Simulation summary

Compound & Symmetry & System & Functional & Remark & Result \\
\hline
α-TeO2 & - & Ti at an interstitial site (Ti_i) & HSE06 hybrid DFT & this charge state isn't settled & r_min(Ti–O), charge state q = +4 1.72 angstrom; r_min(Ti–O), charge state q = +2 1.80 angstrom; r_min(Ti–O), charge state q = 0 1.76 angstrom \\
HfZrO4 & P21 & interstitial Ti, an ordered alloy & r2SCAN meta-GGA & this charge state isn't settled & r_min(Ti–O), charge state q = +4 1.90 angstrom; r_min(Ti–O), charge state q = +3 1.92 angstrom; r_min(Ti–O), charge state q = +2 1.94 angstrom; r_min(Ti–O), charge state q = +1 1.95 angstrom; r_min(Ti–O), charge state q = 0 2.03 angstrom \\